Computed values

Calculations on ScTi$_{2}$V$_{3}$Ga$_{3}$C$_{3}$ (space group Cmc2$_{1}$, #36) with DFT (r2SCAN) yield a compression modulus of 155 GPa.
With DFT (r2SCAN), we obtain for ordered HfGe$_{0.125}$Si$_{0.875}$ (space group Pm, #6) a compression modulus of 157 GPa.